{"formula": "La3Pd2Ni7", "sg": "C2/m, No. 12", "xc": "r2SCAN", "DOS near EF (about ±0.4 eV) [states/eV per atom]": 0.734}
{"formula": "Zr2Sc16As6P9S3", "sg": "P1", "case": "close pair", "xc": "vdW-DF-cx", "DOS near EF (about ±0.4 eV) [states/eV per atom]": 0.271}
{"formula": "Ba2Pd6SnSb", "sg": "C2/m", "case": "neutral Ba vacancy, 30-atom cell", "xc": "r2SCAN", "DOS near EF (about ±0.4 eV) [states/eV per atom]": 0.418}
{"formula": "HfZrTiTe6", "sg": "P3m1, No. 156", "xc": "optB88-vdW", "DOS near EF (about ±0.4 eV) [states/eV per atom]": 0.385}
{"formula": "CaRhN", "sg": "P4/mmm", "case": "F substituting for N, 1 in 8", "xc": "PBEsol", "DOS near EF (about ±0.4 eV) [states/eV per atom]": 0.509}
{"formula": "Mg2Ga", "sg": "P-62m, No. 189", "case": "lead at the magnesium position (13-fold site), site fraction 1/18", "xc": "HSE06", "remark": "doubtful", "DOS near EF (about ±0.4 eV) [states/eV per atom]": 0.283}
{"formula": "YSc2ZrSb2", "sg": "I4mm, No. 107", "case": "niobium at the zirconium position, site fraction 1/5", "xc": "r²SCAN-L", "DOS near EF (about ±0.4 eV) [states/eV per atom]": 1.020}
{"formula": "hexagonal Sb2Te", "sg": "P-3m1", "case": "Cd substituting for Sb (site 3 of 3), 1 in 24", "xc": "MS-PBEl", "DOS near EF (about ±0.4 eV) [states/eV per atom]": 0.253}
{"formula": "TiNbZn2", "sg": "P4/mmm, No. 123", "case": "neutral titanium-site vacancy, simulation box of 32 atoms", "xc": "r²SCAN+SOC", "DOS near EF (about ±0.4 eV) [states/eV per atom]": 0.716}
{"formula": "Cs2OsCl6 (caesium hexachloroosmate(IV))", "sg": "Fm-3m, No. 225", "case": "neutral chlorine-site vacancy, simulation box of 36 atoms", "xc": "r2SCAN", "remark": "doubtful: the cells may differ in a second way, such as a distortion that only some of them made, so their differences needn't come from the stated change", "DOS near EF (about ±0.4 eV) [states/eV per atom]": 0.352}
{"formula": "CaLaPdCu", "sg": "F-43m, No. 216", "xc": "PBEsol", "DOS near EF (about ±0.4 eV) [states/eV per atom]": 0.629}
{"formula": "Ca2PdZn4Si3", "sg": "P-4m2, No. 115", "case": "sodium at the calcium position, site fraction 1/8", "xc": "r2SCAN", "DOS near EF (about ±0.4 eV) [states/eV per atom]": 0.306}
{"formula": "HfTi3N", "sg": "Amm2, No. 38", "xc": "r²SCAN+rVV10+SOC", "DOS near EF (about ±0.4 eV) [states/eV per atom]": 0.759}
{"formula": "Y2Ni3IrGe4", "sg": "P-4m2, No. 115", "xc": "PBEsol", "DOS near EF (about ±0.4 eV) [states/eV per atom]": 0.477}
{"formula": "Sr3Pt7Au2", "sg": "C2/m, No. 12", "case": "silver at the gold position, site fraction 1/6", "xc": "BEEF-vdW", "DOS near EF (about ±0.4 eV) [states/eV per atom]": 0.508}
{"formula": "D022 TaAl3", "sg": "I4/mmm", "case": "Sb substituting for Al (site 1 of 2), 1 in 27", "xc": "r2SCAN", "DOS near EF (about ±0.4 eV) [states/eV per atom]": 0.239}
{"formula": "ordered Hf0.375Zr0.625N", "sg": "R-3m, No. 166", "xc": "PBEsol", "DOS near EF (about ±0.4 eV) [states/eV per atom]": 0.302}
{"formula": "Sr5Al6", "sg": "P-6m2, No. 187", "case": "hafnium at the strontium position (14-fold site), site fraction 1/20", "xc": "LDA", "DOS near EF (about ±0.4 eV) [states/eV per atom]": 0.587}
{"formula": "FeSi (iron monosilicide)", "sg": "Pm-3m, No. 221", "case": "bismuth at the silicon position, site fraction 1/16", "xc": "HSE06", "DOS near EF (about ±0.4 eV) [states/eV per atom]": 0.164}
{"formula": "B2 W0.5Mo0.5", "sg": "Pm-3m, No. 221", "xc": "r2SCAN", "DOS near EF (about ±0.4 eV) [states/eV per atom]": 0.484}
{"formula": "ScTi2Ga4", "sg": "I4/mmm, No. 139", "case": "neutral scandium-on-gallium antisite, simulation box of 28 atoms", "xc": "LDA", "DOS near EF (about ±0.4 eV) [states/eV per atom]": 0.859}
{"formula": "RuCuAl3", "sg": "I4mm, No. 107", "case": "iron at the ruthenium position, site fraction 1/5", "xc": "PBEsol", "DOS near EF (about ±0.4 eV) [states/eV per atom]": 0.347, "spin polarisation in the vicinity of the Fermi level [%]": 4.16, "cell spin magnetic moment [Bohr magnetons]": 0.191, "largest single-site spin moment (m_max) [Bohr magnetons]": 0.184}
{"formula": "SrCuTeO6", "sg": "P312", "xc": "MVS", "DOS near EF (about ±0.4 eV) [states/eV per atom]": 0.344, "spin polarisation in the vicinity of the Fermi level [%]": 62.16, "largest single-site spin moment (m_max) [Bohr magnetons]": 0.408}
{"formula": "ScHf2Rh4Zn", "sg": "R-3m, No. 166", "case": "cadmium at the zinc position, site fraction 1/4", "xc": "PBEsol", "DOS near EF (about ±0.4 eV) [states/eV per atom]": 0.556}
{"formula": "Hf5In2", "sg": "P-1, No. 2", "case": "gallium at the indium position, site fraction 1/8", "xc": "SG4", "DOS near EF (about ±0.4 eV) [states/eV per atom]": 0.922}
{"formula": "NbCo4Ni", "sg": "F-43m, No. 216", "xc": "AM05", "DOS near EF (about ±0.4 eV) [states/eV per atom]": 1.482, "spin polarisation in the vicinity of the Fermi level [%]": -57.05, "largest single-site spin moment (m_max) [Bohr magnetons]": 1.142}
{"formula": "SrAg5Se4", "sg": "Immm, No. 71", "case": "neutral selenium-site vacancy (4-fold site), simulation box of 30 atoms", "xc": "PBEsol", "DOS near EF (about ±0.4 eV) [states/eV per atom]": 0.280}
{"formula": "B2 PdCu", "sg": "Pm-3m, No. 221", "case": "bismuth at the palladium position, site fraction 1/16", "xc": "r2SCAN", "remark": "doubtful", "DOS near EF (about ±0.4 eV) [states/eV per atom]": 0.482}
{"formula": "ordered Ag7Sn0.5Ge0.5", "sg": "Amm2, No. 38", "case": "neutral tin-on-silver antisite (site 4 of 7), simulation box of 32 atoms", "xc": "PBEsol", "DOS near EF (about ±0.4 eV) [states/eV per atom]": 0.290}
{"formula": "HfZrAu2Ge4", "sg": "P4mm", "case": "neutral Au-on-Hf antisite, 32-atom cell", "xc": "vdW-DF2", "DOS near EF (about ±0.4 eV) [states/eV per atom]": 0.416}
{"formula": "V3WRu2", "sg": "Cmmm, No. 65", "xc": "LDA", "DOS near EF (about ±0.4 eV) [states/eV per atom]": 1.009}
{"formula": "Y8PtSe3S4", "sg": "R-3m, No. 166", "xc": "TASK", "DOS near EF (about ±0.4 eV) [states/eV per atom]": 0.401}